[r2SCAN] Si_Ta in a-Cu50Ta50, averaged over sites (remark: not checked against measurements; a learned potential made the glass; only 1 site gave a value; sites were chosen for an easy hop of the host's atom): binding energy to a neighbouring Ta vacancy (positive if they attract) = -0.35 eV, barrier to hop into a neighbouring Ta vacancy = 0.53 eV